K2MgZr2Se6 in C2/m | r²SCAN+rVV10 | highest phonon frequency ω_max: 281 cm^-1 | highest zone-center longitudinal optical phonon frequency: 281 cm^-1 | average phonon frequency: 141 cm^-1 | Debye temperature from the mean phonon frequency: 270 K | maximum phonon gap: 0 cm^-1 | zero-point energy correction: 26.2 meV/atom